Computed values

r²SCAN with HSE06's shift run on a-Zn0.8Sn0.12In0.08O1.16 (remark: a learned potential made the glass) finished: refractive index n at λ = 633 nm = 2.104
r²SCAN with HSE06's shift run on amorphous Sn33Zn29Ga23Hf15 oxide (remark: a learned potential made the glass) finished: refractive index n at λ = 633 nm = 2.002
r²SCAN with HSE06's shift run on a-Sn0.52Zn0.43In0.05O1.545 (remark: a learned potential made the glass) finished: refractive index n at λ = 633 nm = 2.072
r²SCAN with HSE06's shift run on a-C0.42Si0.35H0.23 (mass density 2.383 g cm⁻³) (remark: a learned potential made the glass; this method failed a lab check: refractive index) finished: refractive index n at λ = 633 nm = 2.470
r²SCAN with HSE06's shift run on a-Si0.62B0.05C0.23N0.1 (mass density 2.486 g cm⁻³) (remark: a learned potential made the glass; this method failed a lab check: refractive index) finished: refractive index n at λ = 633 nm = 3.376
r²SCAN with HSE06's shift run on a-Zn0.8Sn0.2O1.2 (remark: a learned potential made the glass) finished: refractive index n at λ = 633 nm = 2.076
r²SCAN with HSE06's shift run on amorphous Al82La13Hf5 oxide (remark: a learned potential made the glass) finished: refractive index n at λ = 633 nm = 1.751
r²SCAN with HSE06's shift run on a-Sn0.57Zn0.27Mg0.16O1.57 (remark: a learned potential made the glass) finished: refractive index n at λ = 633 nm = 2.007
r²SCAN with HSE06's shift run on a-In0.5Zn0.38Sn0.12O1.37 (remark: a learned potential made the glass) finished: refractive index n at λ = 633 nm = 2.139
r²SCAN with HSE06's shift run on a-Ga0.43Ge0.3Zn0.27O1.515 (remark: a learned potential made the glass) finished: refractive index n at λ = 633 nm = 1.871
r²SCAN with HSE06's shift run on a-Al0.7Si0.14Hf0.09La0.07O1.615 (remark: a learned potential made the glass) finished: refractive index n at λ = 633 nm = 1.719
r²SCAN with HSE06's shift run on a-B0.42N0.37H0.21 (mass density 2.910 g cm⁻³) (remark: a learned potential made the glass; this method failed a lab check: refractive index) finished: refractive index n at λ = 633 nm = 2.221